{"formula": "rutile tin(IV) oxide", "sg": "No. 136", "case": "tin-site scandium, charge +1, spin 1, about C2v symmetry, nucleus: Sn with 6 O at 2.04 to 2.07 Å, 4.73 Å from the atom with the most spin, mean of 2 alike", "xc": "PBEsol on HSE06 geometries", "remark": "not a gapped ground state in this method", "net spin on the atom (in its Voronoi cell) [electrons]": -0.001}
{"formula": "zinc-blende GaP", "sg": "F-43m", "case": "Ti on Ga's site, charge 0, spin 1/2, about D2 symmetry, nucleus: Ga with 4 P at 2.36 Å, 3.87 Å from the atom with the most spin, mean of 4 alike", "xc": "DFT-HSE06", "net spin on the atom (in its Voronoi cell) [electrons]": 0.006, "net s spin on the atom (in its PAW sphere) [electrons]": 0.003, "net p spin on the atom (in its PAW sphere) [electrons]": 0.004}
{"formula": "m-hafnium(IV) oxide", "case": "niobium–hydrogen defect pair (Nb_Hf–H_i), charge +1, spin 1/2, about C1 symmetry, nucleus: Hf with 7 O at 2.04 to 2.24 Å, 3.38 Å from the atom with the most spin", "xc": "PBEsol on HSE06 geometries", "net spin on the atom (in its Voronoi cell) [electrons]": 0.013}
{"formula": "α-germanium", "case": "carbon at an interstitial site, at the measured lattice, charge +1, spin 1/2, about C2v symmetry, nucleus: Ge with 4 Ge at 2.43 to 2.45 Å, 3.44 Å from the atom with the most spin, mean of 4 alike", "xc": "r²SCAN on HSE06 geometries", "net spin on the atom (in its Voronoi cell) [electrons]": 0.028}
{"formula": "diamond cubic elemental silicon", "case": "sulfur–tellurium defect pair (S_Si–Te_Si), charge +1, spin 1/2, about Cs symmetry, nucleus: Si with 1 S at 2.31 Å and 3 Si at 2.33 to 2.35 Å, with the most spin, mean of 2 alike", "xc": "DD-PBE0 on HSE06 geometries", "remark": "probably depends on the cell's size; sensitive to the k-mesh", "net spin on the atom (in its Voronoi cell) [electrons]": 0.081}
{"formula": "4H-carborundum", "case": "silicon-site magnesium adjacent to silicon-site vanadium, 4H polytype, charge 0, spin 1/2, on the hexagonal site of Si and the quasi-cubic site of Si, about C1 symmetry, nucleus: Si with 4 C at 1.85 to 1.89 Å, 1.85 Å from the atom with the most spin, the lower in isotropic coupling's size of 2 such", "xc": "r²SCAN on HSE06 geometries", "net spin on the atom (in its Voronoi cell) [electrons]": 0.000}
{"formula": "sapphire (aluminum(III) oxide)", "case": "carbon–lanthanum defect pair (C_O–La_Al), charge -1, spin 1/2, about C1 symmetry, nucleus: La with 7 O at 2.15 to 3.03 Å and 1 C at 2.32 Å, part of the defect, 2.32 Å from the atom with the most spin", "xc": "DFT-HSE06", "net spin on the atom (in its Voronoi cell) [electrons]": 0.094, "net s spin on the atom (in its PAW sphere) [electrons]": 0.010, "net p spin on the atom (in its PAW sphere) [electrons]": 0.024, "net d spin on the atom (in its PAW sphere) [electrons]": 0.046, "net f spin on the atom (in its PAW sphere) [electrons]": 0.018}
{"formula": "low quartz (silicon(IV) oxide)", "case": "boron–sodium defect pair (B_Si–Na_i), charge -1, spin 1/2, about C1 symmetry, nucleus: Si with 4 O at 1.66 to 1.75 Å, with the most spin", "xc": "DFT-HSE06", "remark": "this charge is never the stable one", "net spin on the atom (in its Voronoi cell) [electrons]": 0.504, "net s spin on the atom (in its PAW sphere) [electrons]": 0.102, "net p spin on the atom (in its PAW sphere) [electrons]": 0.100, "net d spin on the atom (in its PAW sphere) [electrons]": 0.028}
{"formula": "zinc-blende Si0.5Ge0.5", "case": "phosphorus–antimony defect pair (P_Ge–Sb_Si), an ordered alloy, charge +1, spin 1/2, about C3v symmetry, nucleus: Si with 4 Ge at 2.40 Å, 10.25 Å from the atom with the most spin, mean of 3 alike", "xc": "DD-PBE0 on HSE06 geometries", "net spin on the atom (in its Voronoi cell) [electrons]": 0.009}
{"formula": "zircon-type hafnium(IV) silicate", "case": "silicon–silicon defect pair (Si_Hf–Si_Hf), charge +3, spin 3/2, about C1 symmetry, nucleus: Si with 4 O at 1.60 to 1.70 Å, 1.7 Å from the atom with the most spin", "xc": "PBEsol on HSE06 geometries", "net spin on the atom (in its Voronoi cell) [electrons]": -0.008}
{"formula": "rutile titanium(IV) oxide", "sg": "No. 136", "case": "titanium-site iridium, charge +3, spin 1, about D2h symmetry, nucleus: Ir with 6 O at 1.88 to 1.89 Å, part of the defect and with the most spin", "xc": "DD-PBE0 on HSE06 geometries", "remark": "the ground state is unsure", "net spin on the atom (in its Voronoi cell) [electrons]": 0.986}
{"formula": "MgO", "sg": "Fm-3m", "case": "Li on Mg's site next to Sc on Mg's site, charge +1, spin 1/2, about Cs symmetry, nucleus: Sc with 6 O at 2.06 to 2.13 Å, part of the defect, 3.6 Å from the atom with the most spin", "xc": "DD-PBE0 on HSE06 geometries", "remark": "HSE06, which gave the structure, may spread the hole too far", "net spin on the atom (in its Voronoi cell) [electrons]": -0.001}
{"formula": "hexagonal lanthanum sesquioxide", "sg": "No. 164", "case": "silicon–zirconium defect pair (Si_La–Zr_La), charge +1, spin 1/2, about Cs symmetry, nucleus: Si with 4 O at 1.64 to 1.70 Å, 1 Zr at 3.09 Å and 2 La at 3.23 Å, part of the defect, 3.09 Å from the atom with the most spin", "xc": "DFT-HSE06", "remark": "this charge is never the stable one", "net spin on the atom (in its Voronoi cell) [electrons]": 0.007, "net s spin on the atom (in its PAW sphere) [electrons]": 0.004, "net p spin on the atom (in its PAW sphere) [electrons]": 0.001, "net d spin on the atom (in its PAW sphere) [electrons]": 0.002}
{"formula": "β-trisilicon tetranitride", "sg": "No. 176", "case": "aluminum–titanium defect pair (Al_Si–Ti_Si), charge 0, spin 1/2, about C1 symmetry, nucleus: Si with 4 N at 1.72 to 1.77 Å, 1.77 Å from the atom with the most spin, the lower in isotropic coupling's size of 2 such", "xc": "DFT-HSE06", "net spin on the atom (in its Voronoi cell) [electrons]": 0.001, "net s spin on the atom (in its PAW sphere) [electrons]": -0.003, "net p spin on the atom (in its PAW sphere) [electrons]": -0.007, "net d spin on the atom (in its PAW sphere) [electrons]": 0.005}
{"formula": "carbon", "sg": "No. 227", "case": "magnesium–tin defect pair (Mg_C–Sn_C), charge -1, spin 1/2, about C1 symmetry, nucleus: Sn with 6 C at 1.99 to 2.31 Å and 1 Mg at 2.30 Å, part of the defect, 3.47 Å from the atom with the most spin", "xc": "DD-PBE0 on HSE06 geometries", "net spin on the atom (in its Voronoi cell) [electrons]": 0.005}
{"formula": "monoclinic zirconium(IV) oxide", "sg": "No. 14", "case": "strontium–tantalum defect pair (Sr_Zr–Ta_Zr), charge 0, spin 1/2, about C1 symmetry, nucleus: Sr with 7 O at 2.33 to 2.47 Å, part of the defect, 2.38 Å from the atom with the most spin", "xc": "r²SCAN on HSE06 geometries", "remark": "this charge is never the stable one", "net spin on the atom (in its Voronoi cell) [electrons]": 0.017}